DFT results

diamond (C), substitutional S dopant adjacent to a substitutional Al dopant, charge 0, spin 1/2, about Cs symmetry, nucleus: C with 4 C at 1.52 to 1.57 Å, 2.48 Å from the atom with the most spin, mean of 2 alike; r2SCAN on HSE06 geometries (remark: in a test radical the isotropic part was over 25% off the all-electron value); ¹³C isotropic hyperfine parameter a_iso: 34.8 MHz; axial component b of the carbon-13 hyperfine tensor (A∥ = a + 2b): 0.89 MHz